## amorphous InGaZnO4 of low density (5.24 g/cm³), Ga atom (bonded to 4 O at 1.81 to 1.89 Å), defect-free, quenched sample 5
HSE06 on r²SCAN geometries results
remark: such values missed their lab check; a learned potential made the glass
quadrupole coupling C_Q of ⁷¹Ga: 12.3 MHz